First-principles data

According to r2SCAN+rVV10, Ca6Cd2As2S5 [R-3m] has a net magnetic moment μ of 0.00 μB per atom.

According to r2SCAN, a neutral Gd vacancy in GdHO [Pnma] (Gd-rich) has an energy of formation of 7.25 eV.

At the r2SCAN level, a (011)-oriented surface of Ni2GeSi [P21/m] (spin polarisation off) shows an electron work function of 4.76 eV.

At the r2SCAN level, Li2SrSiSe4 [I-42m] shows a net magnetic moment μ of 0.00 μB per atom.